Simulation summary

Within r2SCAN+D3(BJ), the (0001) face of 4H-Ge (6.6 Å film, hydrogen-capped) (remark: doubtful: it includes the strain energy of another functional's geometry) is found to have an excess energy per unit surface area vs. the bulk and free H2 molecules of 0.378 J m-2.
Within PBE, Cu4AgCo2 (space group #12) is found to have a heat of formation of 0.2 eV/atom.
Within HSE06@PBE, a sheet of Si3H is found to have an ionisation energy of 5.0 eV.
Within PBEsol, the (10-10) face of MnSb (space group #194) (10.3 Å film) is found to have an average nearest-neighbor distance ⟨d_NN⟩ of 2.671 Å, a slab thickness between the outermost nuclei of 9.281 Å and a shortest nearest-neighbor distance of 2.651 Å.